DFT results

When a neutral zinc vacancy defect (site 1 of 3) in monoclinic ordered Mg0.25Zn0.75O (Pm) (32-atom cell, chemical potentials of the pure elements) is calculated with PBE, the defect formation energy is 5.5 eV.
When Sc2YGaN4 (Pmmm) is calculated with PET-OMAD-S (machine-learned potential), the volume is 12 Å³/atom.
When trigonal CoAl2 (P-3m1) is calculated with PBEsol, the lattice constant a is 2.761 Å, the lattice constant c is 6.081 Å, the density is 4.671 g/cm³, the mean distance to the nearest neighbour is 2.434 Å and the shortest distance between two atoms is 2.434 Å.
When chlorine substituting for oxygen (next to 4 Ti) in orthorhombic Hf3Ti3N4O6 (Amm2) (x_Cl = 16.7%) is calculated with r²SCAN+D3(BJ), the net spin moment of the cell is 1 μB and the largest spin moment on one atom is 0.615 μB.
When germanium substituting for aluminum in a sheet of AlN (on 1 of 16 sublattice sites) is calculated with PBE, the computed gap between filled and empty levels is 0.000 eV.
When the (110) face of D03 Fe3Ga (Fm-3m) (6.0 Å thick) is calculated with PBEsol, the net moment is 1.7 μB/atom.
We ran PBEsol on a neutral niobium vacancy defect in rhombohedral ordered Ta0.5Nb0.5C (R-3m) (calculated in a cell of 28 atoms) and found that its mean outward shift of the defect site's first shell of neighbours is 0.029 Å and its largest shift of a host atom is 0.098 Å.
We ran PBE on triclinic In6Al5GaP10As2 (P1) and found that its hole mass (harmonic mean over directions) is 0.219 m_e and its energy of mixing from In3Ga3P5As and In3Al3P5As in the Cm structure is 0.594 meV/atom.
We ran PBEsol on the (110) face of bcc Au (9.2 Å thick) and found that its density of states within about 0.2 eV of the Fermi level is 0.310 states/eV per atom.
We ran CHGNet 0.3.0 (machine-learned potential) on the (010) surface of AlNbO4 (Cmmm) (12.9 Å film) and found that its surface energy is 0.4 J/m2.
When a neutral N vacancy (3-fold site) in NaSi2N3 (Cm) (36-atom cell, from the pure elements) is calculated with r2SCAN (remark: doubtful), the defect formation energy is 6.0 eV.
When the (110) face of orthorhombic MnCo3 (Pmmm) (8.1 Å thick) is calculated with PBE, the surface energy is 2.1 J/m2.